r2SCAN meta-GGA gives Pt9PdCo2 (No. 123) a N_3d(EF) of Co in states/(eV·Co atom) of 0.53, a N_4d(EF) of Pd in states/(eV·Pd atom) of 0.68 and a N_5d(EF) of Pt in states/(eV·Pt atom) of 0.86.